Simulation summary

FeCs$_2$I$_4$ (P2$_1$/m) by r2SCAN+U+rVV10 → formation energy -1.24 eV per atom
RuYP (P$\bar{6}$2m) by DFT (r2SCAN) → formation energy -1.18 eV per atom
In$_2$IrHf$_6$ (P$\bar{6}$2m) by DFT (r2SCAN) → formation energy -0.41 eV per atom
V$_3$Na$_5$F$_{14}$ (Cccm) by r2SCAN+U → formation energy -3.14 eV per atom
Cr$_2$Ca$_3$Si$_4$O$_{14}$ (C2/c) by r2SCAN+U → formation energy -3.09 eV per atom
Bi$_2$NiSc$_4$ (I4/mcm) by DFT (r2SCAN) → formation energy -0.64 eV per atom
CrSr$_2$O$_3$Cl (P4/nmm) by r2SCAN+U → formation energy -2.84 eV per atom
AlTlFr$_2$Cl$_6$ (Fm$\bar{3}$m) by r2SCAN+rVV10 → formation energy -1.96 eV per atom
ScAgBaTe$_2$Se (Cmcm) by r2SCAN+rVV10 → formation energy -1.46 eV per atom
K$_2$B$_{10}$O$_{14}$(OH)$_4$·H$_2$O (P$\bar{1}$) by DFT (r2SCAN) → formation energy -2.23 eV per atom
La2Sn5 (Cmmm) by DFT (r2SCAN) → formation energy -0.64 eV per atom
BaFe2Nb2O9 (Fmm2) by r2SCAN+U → formation energy -2.57 eV per atom